Task: estimate the r²SCAN+rVV10 result for TaOIBrCl (space group C2/m).
Answer: m$_{e}$* (15° from [101]) 1.9 mₑ, m$_{e}$* (4° from [10$\bar{1}$]) 4.5 mₑ and electron effective mass m$_{e}$* along the b direction 6.6 mₑ

Task: estimate the r²SCAN+rVV10 result for C$_{9}$H$_{14}$ClNO$_{4}$ (space group P$\bar{1}$).
Answer: m$_{h}$* along a 5.4 mₑ and hole effective mass along b* 8.0 mₑ

Q: What does r²SCAN give for Li$_{2}$EuGeSeS$_{3}$ (space group Cm)?
A: The net magnetization is 0.00 Bohr magnetons per atom.

Q: What does r²SCAN give for Sc6AsSe5 (space group C2/m)?
A: The ρλ product along the least favorable axis is 24.3 ×10⁻¹⁶ Ω m².

Q: What does r²SCAN give for Cu2InSeS2 (space group Cc)?
A: The formation energy is -0.50 eV/atom.

Q: What does r²SCAN give for VCr$_{5}$Ge$_{2}$ (space group P$\bar{4}$m2)?
A: The real permittivity ε′ at 633 nm is -1.0 and the imaginary part of the dielectric constant at a wavelength of 633 nm is 41.

Q: What does r²SCAN give for YSc$_{2}$MgPt$_{2}$ (space group P$\bar{3}$m1)?
A: The absorption cross section per particle volume (C$_{abs}$/V) for a small sphere immersed in water, 400 to 700 nm is 23 μm²/μm³ and the absorption cross section per particle volume (C$_{abs}$/V) for a small sphere immersed in water, 700 to 1350 nm is 5.8 μm²/μm³.

Q: What does r²SCAN give for KSc$_{2}$F$_{7}$ (space group Cmmm)?
A: The 11 component of the elastic stiffness tensor in Voigt notation is 199 GPa, the 12 component of the elastic stiffness tensor in Voigt notation is 52.0 GPa, the 13 component of the elastic stiffness tensor in Voigt notation is 23.2 GPa, the 22 component of the elastic stiffness tensor in Voigt notation is 124 GPa, the 23 component of the elastic stiffness tensor in Voigt notation is 27.9 GPa and the 33 component of the elastic stiffness tensor in Voigt notation is 231 GPa.